Simulation summary

crystal  case  functional  remark  result
amorphous HfO2  Sc on Hf's site, mean over sites  r2SCAN  the same calculation in HSE06 failed its lab check; a learned potential made the glass  transition level above valence band (0/-1) 0.40 eV
a-B0.58Si0.18Y0.18Zn0.06O1.56  -  r²SCAN+rVV10  a learned potential made the glass  electronic dielectric constant 2.64; static dielectric constant 6.71
amorphous Zn70Si30 oxide  -  r²SCAN+rVV10  a learned potential made the glass  Cahill-Pohl minimum thermal conductivity at 300 K 0.97 W/(m K); Cahill-Pohl minimum thermal conductivity at high temperature 1.1 W/(m K); longitudinal speed of sound 5.18 km/s; transverse speed of sound 2.67 km/s
Ga0.75Fe0.188Co0.062 metallic glass  -  r2SCAN  a learned potential made the glass  harmonic heat capacity (100 K) 0.249 J/(g K); harmonic heat capacity (150 K) 0.304 J/(g K); harmonic heat capacity (200 K) 0.331 J/(g K); harmonic heat capacity (250 K) 0.346 J/(g K); harmonic heat capacity (300 K) 0.354 J/(g K); harmonic heat capacity (400 K) 0.363 J/(g K)